Computed values

Q: What does HISS give for TiMo (Pmmn, no. 59)?
A: The density of states N(E) averaged over approximately EF ± 0.4 eV is 0.658 states/eV per atom.

Task: estimate the PBEsol result for neutral O at an interstitial site (O_{i}) in Hf6NbC7 (R-3m, no. 166) (42-atom simulation cell).
Answer: density of states N(E) averaged over approximately EF ± 0.4 eV 0.205 states/eV per atom

Q: What does HSE06 give for a Sr substitutional on La (Sr_{La}) in CaLaPdCu (F-43m, no. 216) (1 of 8 replaced)?
A: The density of states N(E) averaged over approximately EF ± 0.4 eV is 0.538 states/eV per atom.

Task: estimate the HSE06 result for a Sb substitutional on Zr (Sb_{Zr}) in AlB2-type ZrB2 (4.17% Sb-doped).
Answer: density of states N(E) averaged over approximately EF ± 0.4 eV 0.101 states/eV per atom

Q: What does r²SCAN give for MgHfAs (Fmmm, no. 69)?
A: The density of states N(E) averaged over approximately EF ± 0.4 eV is 0.383 states/eV per atom, the VRH shear modulus G is 49.82 GPa, the Young's modulus E in the Hill approximation is 125.4 GPa, the Poisson's ratio (Voigt–Reuss–Hill average) is 0.259, the longitudinal sound velocity vl (polycrystalline) is 4.467 km s⁻¹ and the aggregate shear-wave velocity VS is 2.549 km s⁻¹.

Task: estimate the GAM result for a Hg substitutional on Al (Hg_{Al}) in MoRuAl (I4mm, no. 107) (1 of 9 replaced).
Answer: density of states N(E) averaged over approximately EF ± 0.4 eV 0.553 states/eV per atom

Task: estimate the OFR2 result for a neutral Pd-on-Hf antisite (Pd_{Hf}) (20-fold site) in Hf3Pd2Al7 (C2/m, no. 12) (36-atom simulation cell).
Answer: density of states N(E) averaged over approximately EF ± 0.4 eV 0.383 states/eV per atom

Q: What does mBEEF give for a neutral Ir-on-Pt antisite (Ir_{Pt}) (site 2 of 3) in IrPt3Ge4 (Pm, no. 6) (32-atom simulation cell)?
A: The density of states N(E) averaged over approximately EF ± 0.4 eV is 0.261 states/eV per atom.

Task: estimate the AM05 result for a Cd substitutional on Pb (Cd_{Pb}) in Ba3ScPb2O9 (P-3m1, no. 164) (1 of 4 replaced).
Answer: density of states N(E) averaged over approximately EF ± 0.4 eV 0.735 states/eV per atom

Q: What does r²SCAN give for Zr substituting for Ti (next to 12 Mn and 4 Ti) in Ti3Mn8Ga (P3m1) (1 in 9)?
A: The density of states N(E) averaged over approximately EF ± 0.4 eV is 1.051 states/eV per atom.

Task: estimate the WC result for Ru4BeSn7 (Cm, no. 8) (middle dopant pair).
Answer: density of states N(E) averaged over approximately EF ± 0.4 eV 0.604 states/eV per atom

Q: What does PBEsol give for a neutral missing Ga atom (v_{Ga}) in Au4GaSnSb2 (I4/mmm, no. 139) (32-atom simulation cell)?
A: The density of states N(E) averaged over approximately EF ± 0.4 eV is 0.448 states/eV per atom.

Q: What does PBEsol give for a Mn substitutional on Cu (Mn_{Cu}) (site 4 of 5) in Pt6Cu5 (P1, no. 1) (1 of 15 replaced)?
A: The density of states N(E) averaged over approximately EF ± 0.4 eV is 0.726 states/eV per atom, the spin polarization near the Fermi level is 3.36 %, the net spin magnetic moment per cell is 4.41 μB and the largest local magnetic moment (spin contribution) is 3.685 μB.

Task: estimate the LDA result for Y5Au2Sb (I4/mcm, no. 140).
Answer: density of states N(E) averaged over approximately EF ± 0.4 eV 0.941 states/eV per atom

Task: estimate the optB88-vdW result for 2H-NbS2 (P6_3/mmc, no. 194).
Answer: density of states N(E) averaged over approximately EF ± 0.4 eV 0.723 states/eV per atom

Task: estimate the PBEsol result for VSnS3Se (Ima2, no. 46).
Answer: density of states N(E) averaged over approximately EF ± 0.4 eV 0.513 states/eV per atom, spin polarization near the Fermi level 29.58 %, VRH shear modulus G 21.84 GPa, Young's modulus E in the Hill approximation 54.78 GPa, largest local magnetic moment (spin contribution) 0.769 μB and Poisson's ratio (Voigt–Reuss–Hill average) 0.254

Task: estimate the r²SCAN result for Ba2FeNbO6 (P4/mmm, no. 123) (remark: not the ground state).
Answer: density of states N(E) averaged over approximately EF ± 0.4 eV 0.138 states/eV per atom, spin polarization near the Fermi level -52.08 % and largest local magnetic moment (spin contribution) 3.928 μB

Task: estimate the r2SCAN+SOC result for Ga substituting for Ge (site 2 of 3) in ZrNi6Ge6 (P-31m) (1 in 18).
Answer: density of states N(E) averaged over approximately EF ± 0.4 eV 0.610 states/eV per atom

Q: What does r2SCAN+D3(BJ)+SOC give for a Sr substitutional on Ba (Sr_{Ba}) (site 1 of 2) in Ba4La3YTe8 (R-3m, no. 166) (1 of 8 replaced)?
A: The density of states N(E) averaged over approximately EF ± 0.4 eV is 0.525 states/eV per atom.

Task: estimate the r²SCAN result for ordered Zr2.5Ti0.5Si2 (P4/m, no. 83).
Answer: density of states N(E) averaged over approximately EF ± 0.4 eV 0.737 states/eV per atom and E_mix (ref. Ti3Si2 and Zr3Si2, both P4/mbm) 2.418 meV atom⁻¹

Q: What does PBEsol give for Y6Ni3PtAg6 (P-6)?
A: The density of states N(E) averaged over approximately EF ± 0.4 eV is 0.618 states/eV per atom and the E_mix (ref. Y3Pt2Ag3 and Y3Ni2Ag3, both P-62m) is 3.006 meV atom⁻¹.

Task: estimate the r2SCAN+rVV10 result for TiBr2I (Cmcm, no. 63).
Answer: density of states N(E) averaged over approximately EF ± 0.4 eV 0.647 states/eV per atom and largest local magnetic moment (spin contribution) 0.107 μB

Task: estimate the r²SCAN result for a neutral Nb-on-Ru antisite (Nb_{Ru}) in RuNbO4 (R-3m, no. 166) (24-atom simulation cell).
Answer: density of states N(E) averaged over approximately EF ± 0.4 eV 0.705 states/eV per atom

Q: What does r2SCAN+SOC give for Ba5Mg4In4 (P-1, no. 2)?
A: The density of states N(E) averaged over approximately EF ± 0.4 eV is 0.764 states/eV per atom.